crystal & case & functional & remark & transition level above valence band of Si (+2/+1) [eV] \\
\hline
an O vacancy near the interface of SiO2 on Si(001) (model 3) & 2.7 Å into the amorphous SiO2 from interface 1, at a site bonded to 2 Si & HISS & one site in one model; a metastable level in HSE06; not converged with the cell's size; the same calculation in HSE06 missed its lab check & 0.08 \\